formula  functional  volume [Å³/atom]
chalcopyrite ZnSiP2  r²SCAN  18.9